magnesium metastannate (R32), +1.2% strain applied along the [11-20] axis / PET-OMat-S (machine-learned potential) / energy relative to the unstrained structure: 1.028 meV/atom / uniaxial stress (tension positive): 2.350 GPa
SnSi5C6 (P3m1), +1% uniaxial strain along [0001] / PBE / energy relative to the unstrained structure: 1.613 meV/atom / uniaxial stress (tension positive): 4.593 GPa
BaBi2Mg2 (P-3m1), (0001) plane strained biaxially by +1.5% / PBE / energy relative to the unstrained structure: 2.975 meV/atom / mean biaxial stress (tension positive): 0.951 GPa
Au5Cu3Sn8 (C2/m), (001) plane strained biaxially by -0.75% / MACE-MPA-0 (machine-learned potential) / energy relative to the unstrained structure: 0.604 meV/atom / mean biaxial stress (tension positive): -0.584 GPa
Al2P7Sc5 (C2/m), (010) plane strained biaxially by +2% / PET-OMAD-S (machine-learned potential) / energy relative to the unstrained structure: 10.25 meV/atom / mean biaxial stress (tension positive): 4.417 GPa
MgZn2O3 (I-4m2), -2.4% biaxial strain in the (001) plane / revPBE / energy relative to the unstrained structure: 4.966 meV/atom / mean biaxial stress (tension positive): -2.625 GPa
cubic cobalt monogermanide, +3.6% shear deformation between [001] and [110] / LDA / energy relative to the unstrained structure: 4.659 meV/atom / shear stress σs: 3.565 GPa
FeLa2O6Ti (R-3), (0001) in-plane biaxial strain of +2%, no out-of-plane cell relaxation / PBEsol (remark: doubtful) / energy relative to the unstrained structure: 11.25 meV/atom